| Formula | Case | Theory | Remark | Tensile surface stress along the 7.34 Å in-plane lattice vector (compression negative) [N/m] | Surface stress σs perpendicular to the 7.34 Å cell vector (negative if compressive) [N/m] | Magnitude of the surface shear stress along the 7.34 Å cell edge [N/m] |
|---|---|---|---|---|---|---|
| substrate-free HfO₂ film 5 cation layers thick, cut parallel to the (101) plane of the tetragonal P42/nmc crystal | indices based on a 3.6 × 3.6 × 5.2 Å unit cell, +3% in-plane biaxial strain, no adsorbates, symmetry imposed | r2SCAN+rVV10 | not checked against measurements; keeps its phase only while its symmetry is held | 6.25 | 4.34 | 0.00 |